{"formula": "tetragonal ZnPbO2", "sg": "#99", "case": "[110] axis strained uniaxially by +1.2%", "xc": "rev-vdW-DF2", "volume per atom [A^3/atom]": 16.4}
{"formula": "half-Heusler PtTiGe", "sg": "#216", "case": "[001] axis strained uniaxially by +0.8%", "xc": "DFT (PBEsol)", "volume per atom [A^3/atom]": 17.3}